Calculated properties

crystal	symmetry	method	elastic constant (C44) [GPa]	elastic constant (C55) [GPa]	elastic constant (C66) [GPa]	elastic constant (C15) [GPa]	elastic constant (C25) [GPa]	elastic constant (C35) [GPa]
Ti8In2Sb	No. 12	r2SCAN	80.3	40.5	92.8	-20.5	15.1	7.4